First-principles data

crystal  space group  case  method  remark  result
monoclinic HfO₂  P2₁/c  interstitial nickel (Niᵢ), lowest-energy configuration for each charge state  DFT-HSE06  not checked against measurements  transition level above valence band (+1/0) 4.58 eV; pressure coefficient of the transition level's height above the valence band (+1/0) -8 meV/GPa; pressure coefficient of the transition level's depth below the conduction band (+1/0) 9 meV/GPa
interstitial of Mo within the atomic layer of free-standing single-layer MoSi₂N₄  -  -  rev-vdW-DF2  the same atoms are lower as another defect; such values missed their lab check  transition level above valence band (+1/0) 0.40 eV; transition level below conduction band (+1/0) 1.37 eV; transition level relative to the vacuum level (+1/0) -5.18 eV; transition level above valence band (0/-1) 2.12 eV; transition level below conduction band (0/-1) -0.35 eV; transition level relative to the vacuum level (0/-1) -3.46 eV
Si on W's site beside a vacancy of Se in free-standing monolayer 2H-WSe2  -  -  r2SCAN+rVV10+SOC  such values missed their lab check  transition level above valence band (-1/-2) 2.05 eV; transition level below conduction band (-1/-2) -0.64 eV; transition level relative to the vacuum level (-1/-2) -3.04 eV
α-Ga₂O₃  -  interstitial gold (Auᵢ)  r2SCAN with HSE06 band edges  a lower state may be missing; spin-orbit coupling matters here, and is left out; less sure for a partly filled d or f shell; an unsure finite-size correction; a charge may not be stable; the host's gap may be too narrow; the guest may have taken a host atom's site  transition level above valence band (+3/+2) 2.36 eV; transition level below conduction band (+3/+2) 2.27 eV
beta-Si₃N₄  -  carbon on the silicon site complexed with titanium on the silicon site (C_Si–Ti_Si), total magnetic moment 0 μB for q = 0 and 1 μB for q = -1, metastable configuration at q = -1  DFT-HSE06  -  transition level above valence band (0/-1) 3.51 eV; transition level below conduction band (0/-1) 2.26 eV
cubic ordered Mg₀.₇₅Cd₀.₂₅Te  P4̄3m  rhodium on the cadmium site (Rh_Cd), atomically ordered alloy  DD-RSH-CAM  spin-orbit coupling matters here, and is left out; less sure for a partly filled d or f shell  transition level above valence band (+1/0) 0.20 eV; transition level below conduction band (+1/0) 3.15 eV; transition level above valence band (0/-1) 2.00 eV; transition level below conduction band (0/-1) 1.35 eV
orthorhombic ordered Mg₀.₅Zn₀.₅O  Pmc2₁  beryllium on the zinc site (Be_Zn), atomically ordered alloy  r2SCAN with HSE06 band edges + a polaron self-interaction correction  the host's gap may be too narrow  transition level above valence band (+1/0) 0.45 eV; transition level below conduction band (+1/0) 3.41 eV
bixbyite Y₂O₃  -  iron on the yttrium site (Fe_Y), lattice site of multiplicity 8 and Wyckoff letter a, bonded to 6 O, bond lengths averaging 2.28 Å  r2SCAN with HSE06 band edges  less sure for a partly filled d or f shell; the host's gap may be too narrow; this method missed its lab check  transition level above valence band (+2/+1) 1.15 eV; transition level below conduction band (+2/+1) 4.50 eV; transition level above valence band (+1/0) 1.45 eV; transition level below conduction band (+1/0) 4.20 eV; transition level above valence band (0/-1) 3.64 eV; transition level below conduction band (0/-1) 2.02 eV
wurtzite ZnO  -  sulfur on the oxygen site complexed with a vacancy on the zinc sublattice (S_O–V_Zn), lowest-energy configuration for each charge state  DD-r2SCAN  not checked against measurements  transition level above valence band (0/-2) 2.06 eV; pressure coefficient of the transition level's height above the valence band (0/-2) 11 meV/GPa; pressure coefficient of the transition level's depth below the conduction band (0/-2) 5 meV/GPa
As on W's site in free-standing monolayer 2H-WS2  -  -  r2SCAN+rVV10+SOC  such values missed their lab check  transition level above valence band (-1/-2) 2.27 eV; transition level below conduction band (-1/-2) -0.56 eV; transition level relative to the vacuum level (-1/-2) -3.45 eV
Si-I  -  substitutional platinum complexed with interstitial lithium (Pt_Si–Liᵢ), lowest-energy configuration for each charge state  DFT-r2SCAN  the spin is unsure  transition level above valence band (0/-1) 0.70 eV; pressure coefficient of the transition level's height above the valence band (0/-1) 2 meV/GPa; pressure coefficient of the transition level's depth below the conduction band (0/-1) -20 meV/GPa
CaF2  Fm-3m  La on Ca's site next to La on Ca's site, in its lowest form at each charge  DD-r2SCAN  the pair may not be bound; not checked against measurements  transition level above valence band (+2/+1) 9.98 eV; pressure coefficient of the transition level's height above the valence band (+2/+1) -14 meV/GPa; pressure coefficient of the transition level's depth below the conduction band (+2/+1) 84 meV/GPa
ferroelectric LiNbO₃  R3c  bismuth on the lithium site (Bi_Li)  r2SCAN with HSE06 band edges  spin-orbit coupling matters here, and is left out; an unsure finite-size correction; the host's gap is unsure  transition level above valence band (+4/+2) 1.92 eV; transition level below conduction band (+4/+2) 3.12 eV
monoclinic ZrO2  P21/c  Mg on Zr's site next to Nb on Zr's site, in its lowest form at each charge  DD-r2SCAN  the pair may not be bound; not checked against measurements  transition level above valence band (-2/-3) 5.24 eV; pressure coefficient of the transition level's height above the valence band (-2/-3) 34 meV/GPa; pressure coefficient of the transition level's depth below the conduction band (-2/-3) -32 meV/GPa
4H-SiC  P6₃mc  magnesium on the silicon site complexed with interstitial hydrogen (Mg_Si–Hᵢ), at the k site of the Si sublattice, magnetization 2 μB (charge state +1) and 1 μB (charge state 0), metastable geometry in charge state +1  HISS  this method missed its lab check  transition level above valence band (+1/0) 0.40 eV; transition level below conduction band (+1/0) 3.28 eV
zircon-type ZrSiO₄  -  interstitial phosphorus (Pᵢ)  DD-RSH-CAM  a lower state may be missing; this method missed its lab check  transition level above valence band (+3/-1) 5.10 eV; transition level below conduction band (+3/-1) 2.90 eV; transition level above valence band (-1/-3) 6.32 eV; transition level below conduction band (-1/-3) 1.68 eV